First-principles data

single Sr atom on a suspended 1T-PtSe2 monolayer containing a single Pt vacancy, adatom binding site reached from the lower side by r2SCAN+rVV10 (remark: the atom pulls one of the sheet's from its place) => q_Bader(Sr) 1.51 e, Hirshfeld-partitioned spin magnetization on Sr 0.09 Bohr magnetons, total magnetisation 2 Bohr magnetons, minimum Sr–Pt separation 2.95 Å, minimum Sr–Se separation 3.09 Å